Calculated properties

| formula | system | method | remark | A_iso(¹³C) [MHz] | anisotropic ¹³C HFC A_aniso (A∥ = A_iso + 2A_aniso) [MHz] |
|---|---|---|---|---|---|
| cubic diamond (C) | complex formed by a substitutional Mg atom and a substitutional N atom (Mg(C)–N(C)), charge +1, spin 1, about C3v symmetry, nucleus: C with 4 C at 1.52 to 1.55 Å, 2.32 Å from the atom with the most spin, mean of 6 alike | r2SCAN on HSE06 geometries | in a test radical the isotropic part was over 25% off the all-electron value | 13.0 | 2.64 |